{"formula": "FE Hf0.5Zr0.5O2(111) (Pca2_1) between (111)-oriented rhodium plates with no voltage across them", "case": "6 cation planes thick, ordered alloy, fcc Rh strained to fit the film, abrupt single-domain model, polarization counted from cubic fluorite, with 1/2 F added for each outermost cation at its top interface, polarized toward the top interface", "xc": "r²SCAN+rVV10", "remark": "the same calculation in HSE06 missed its lab check; rough, as the potential in the film isn't linear; the film became distorted at an interface", "EC − EF at the interface that the polarisation points away from [eV]": 2.25, "φBn at the interface where P points from the film into the electrode [eV]": 2.51, "hole barrier Φh at the interface with negative bound polarization charge [eV]": 2.42, "p-type SBH (polarization into the interface) [eV]": 2.16}
{"formula": "α-Al2O3(0001) (hydroxylated, bridging OH: 15.3 nm⁻²)", "case": "band of the bend of OH bonded to two Al (mixed with the rock of CH3 bonded to Si; the lower in wavenumber of 2 such; 2 modes per cell) at the reacting site before the step O-H* + O-SiMe2(NMe2)* → (O)2SiMe2* + HNMe2 (earlier: SiMe2(NMe2)2 binds at O-H and loses NMe2 as HNMe2), cell area 1.4 nm²", "xc": "r²SCAN+rVV10", "weight of the assigned motion in the band [%]": 57}